RPBE//rev-vdW-DF2 gives Al(CH3)3* + TaBr5* -> Al(CH3)3Br* + TaBr4* on Al-terminated Al3Ta (110) (remark: close to its periodic image, so may depend on the cell's size; only an estimate, as no saddle converged; further bonds break past the saddle) an activation barrier from reactants adsorbed at infinite separation of 1.01 eV.
optB88-vdW//rev-vdW-DF2 predicts that C2H2* + O* → CHC* + OH* on Mo(111) (remark: the same calculation in rev-vdW-DF2 missed its lab check) has an activation barrier from reactants adsorbed at infinite separation of 1.26 eV.
RPBE//rev-vdW-DF2 predicts that the formation of HI* and OH* from H2O* and I* on Si-terminated MoSi2(10-11) (hexagonal phase) (remark: the surface itself rearranges) has an activation barrier from reactants adsorbed at infinite separation of 0.77 eV.
RPBE//rev-vdW-DF2 predicts that the elementary step N2H4* + Cl* ⟶ NH2NH* + HCl* on Cl-precovered Ru(0001) at 6.9 Cl per nm² (surface cell area 1.02 nm²) (remark: the barrier may be too high, as the path starts above the reactants' lowest state) has an activation barrier from reactants adsorbed at infinite separation of 1.00 eV.
r2SCAN+rVV10//rev-vdW-DF2 gives the reaction Ir(acac)2* + O* → Ir(acac)* + CH3C(O)2CHC(CH3)O* on Ir(111) (acac: acetylacetonate) (remark: the same calculation in rev-vdW-DF2 missed its lab check; the saddle is only one stage's, and another may be higher; a lower path, on which other bonds change too, may exist; a much lower path may exist; DFT didn't follow the whole path) an activation barrier from reactants adsorbed at infinite separation of 2.66 eV.
r2SCAN+rVV10//rev-vdW-DF2 gives the reaction Cu(C2H5)* + H* → Cu* + C2H6* on Al-terminated θ-CuAl2(001) (remark: the same calculation in rev-vdW-DF2 missed its lab check; a lower minimum lies just before the saddle) an activation barrier from reactants adsorbed at infinite separation of 0.53 eV.
rev-vdW-DF2 predicts that the reaction H2* + Cl* → HCl* + H* on Si-terminated C54-TiSi2(111) (remark: this method missed its lab check; DFT didn't follow the whole path) has an activation barrier from reactants adsorbed at infinite separation of 0.92 eV.
rev-vdW-DF2 gives the surface reaction N2H4* + Cl* ⟶ NH2NH* + HCl* on the N/Ti-terminated TiN(100) slab (remark: this method missed its lab check; freeing the products takes more than this barrier; only an estimate, as no saddle converged; a reactant or product has no intact minimum) an activation barrier from reactants adsorbed at infinite separation of 1.56 eV.
r2SCAN+rVV10//rev-vdW-DF2 predicts that the reaction of adsorbed Ru(CH3CH(CH2)CH3)Cl3 with adsorbed H to give adsorbed RuCl3 and CH3CH(CH3)CH3 on Al-terminated RuAl(100) (remark: the same calculation in rev-vdW-DF2 missed its lab check; a lower minimum lies just before the saddle) has an activation barrier from reactants adsorbed at infinite separation of 0.35 eV.
rev-vdW-DF2 gives Nb(CH3)3Cl2(a) + H(a) → Nb(CH3)2Cl2(a) + CH4(a) on NbSi2(10-12) (Si-terminated) (remark: this method missed its lab check) an activation barrier from reactants adsorbed at infinite separation of 0.87 eV.
RPBE//rev-vdW-DF2 predicts that RhCl(PF3)2* + AlI3* → Rh(PF3)2* + AlClI3* on RhAl(110) (Al/Rh termination) (remark: only an estimate, as no saddle converged; further bonds break past the saddle) has an activation barrier from reactants adsorbed at infinite separation of 0.56 eV.
r2SCAN+rVV10//rev-vdW-DF2 predicts that the formation of NH2NH* and HF* from N2H4* and F* on the (001) facet of β-Mo2N terminated by both molybdenum and nitrogen (remark: the same calculation in rev-vdW-DF2 missed its lab check; a lower minimum lies just before the saddle) has an activation barrier from reactants adsorbed at infinite separation of 1.10 eV.